| Crystal | System | Functional | Remark | O K-edge absorption cross section at the 1st of 2 peaks [Mb] | Cross section at the 2nd of 2 maxima in the O K-edge NEXAFS [Mb] |
|---|---|---|---|---|---|
| amorphous indium zinc oxide with an atomic In:Zn ratio of 1:1 | O atom (neighbours Zn at 2.16 Å (which has 4 O), Zn at 2.27 Å (4 O), In at 2.30 Å (5 O), In at 2.35 Å (6 O), In at 2.40 Å (6 O)), defect-free, melt-quenched sample 4, broadened by 1 eV, energy scale aligned to the experimental peak of ZnO | LAK with a full core hole on r2SCAN geometries | not checked against measurements; a learned potential made the glass | 0.83 | 1.18 |
| amorphous InGaZnO4 of low density (4.75 g/cm³) | O atom (neighbours Ga at 1.82 Å (which has 3 O), Zn at 1.94 Å (4 O), In at 2.07 Å (5 O); 2.84 Å from the defect) at an O vacancy (charge 0; the missing O was bonded to 2 In and 1 Ga; nearest metals In at 1.7 Å, Ga at 1.7 Å, In at 1.8 Å, Zn at 3.4 Å and In at 3.8 Å), 1 eV broadening, energy scale calibrated to ZnO's measured peak | r2SCAN with half a core hole | not checked against measurements; a learned potential made the glass | 1.15 | 0.59 |
| amorphous multicomponent oxide with In, Ga and Zn cations in a mole ratio of 1:1:2 | O atom (of a hydroxyl; neighbours Ga at 1.87 Å (which has 4 O), Zn at 1.93 Å (4 O); H at 1.012 Å; 1.01 Å from the defect) at interstitial H (charge +1; as a hydroxyl; nearest metals Zn at 2.3 Å, Ga at 2.4 Å, Ga at 2.7 Å, Zn at 2.9 Å and Zn at 3.1 Å), 1 eV line broadening, absolute energy scale set by the measured peak of ZnO | r2SCAN with half a core hole | not checked against measurements; a learned potential made the glass; includes a lasting rearrangement of the glass | 1.04 | 1.33 |
| amorphous multicomponent oxide with In, Ga and Zn cations in a mole ratio of 2:1:2 | O atom (neighbours Ga at 1.95 Å (which has 4 O), Zn at 2.09 Å (4 O), In at 2.13 Å (5 O), In at 2.28 Å (6 O); 2.47 Å from the defect) at an O vacancy (charge +2; the missing O was bonded to 3 In; nearest metals In at 2.2 Å, In at 2.9 Å, In at 3.0 Å, Zn at 3.1 Å and Ga at 3.6 Å), 1 eV line broadening, absolute energy scale set by the measured peak of ZnO | r2SCAN with half a core hole | not checked against measurements; a learned potential made the glass | 1.12 | 1.32 |